DFT results

Ti2CrCoPt2Al2 (Pmmm), +1.5% [100] uniaxial strain by PBEsol → longest distance from Al to its first shell of neighbours 3.073 Å, mean transverse strain -0.508 %